Within DFT-r2SCAN, an O atom (bonded to 1 In and 3 Ga; 3.48 Å from the defect) at an O vacancy (charge +2; the missing O was bonded to 1 In and 2 Ga; nearest metals Ga at 1.7 Å, Ga at 2.0 Å, In at 2.5 Å, Ga at 3.0 Å and Ga at 3.0 Å) in amorphous In-Ga oxide (In:Ga = 1:2) (remark: such values missed their lab check; a learned potential made the glass) is found to have an electric quadrupole coupling constant C_Q of the O-17 nucleus of 1.63 MHz and a η (EFG) of 0.76.
an As vacancy near the interface of pseudomorphic In0.5Ga0.5As on InP(001) (3.7 Å deep in In0.5Ga0.5As from interface 1, site coordinated by 2 Ga and 2 In) was studied in DFT-HSE06 (remark: one site in one model; one charge is only metastable; this method missed its lab check), where its +3/+1 CTL relative to the In0.5Ga0.5As VBM equals -0.24 eV, its distance below the In0.5Ga0.5As CBM of the Fermi level at which charge states +3 and +1 have equal formation energy equals 0.76 eV, its +3/+1 CTL relative to the InP VBM equals 0.22 eV, its distance below the InP CBM of the Fermi level at which charge states +3 and +1 have equal formation energy equals 1.10 eV, its +2/+1 CTL relative to the In0.5Ga0.5As VBM equals -0.54 eV and its distance below the In0.5Ga0.5As CBM of the Fermi level at which charge states +2 and +1 have equal formation energy equals 1.05 eV.
Within r2SCAN+rVV10, P42/nmc tetragonal Hf0.5Zr0.5O2 containing 6.25% calcium and 12.5% tantalum on the metal sites (cell and ions relaxed to zero stress, single Hf13Zr13Ta4Ca2O64 SQS cell) (remark: the tetragonal cell is distorted, and is tetragonal only on average) is found to have an effective coordination number of Ta of 5.5, a mean bond length around Ta of 1.977 Å, an effective coordination number of Hf of 6.3, a mean bond length around Hf of 2.119 Å, an effective coordination number of Zr of 6.3 and a mean bond length around Zr of 2.135 Å.
Within PBEsol ΔSCF on r2SCAN+rVV10 geometries, a surface Cu atom (bonded to 9 Cu, and to W of the adsorbate; 0.2 Å below the adsorbate-free surface's top heavy atom) beside intact adsorbed WCl5 on adsorbate-free Cu(111) (coverage 1.14 × 10¹⁴ cm⁻²) (remark: its lab check passed, but had no case like this; may be in another magnetic state) is found to have a Cu 2p3/2 binding energy (referenced to the Fermi level, calibrated to one measured line) of 932.73 eV and a Cu 2p3/2 relative binding energy (substrate line set to zero) of -0.08 eV.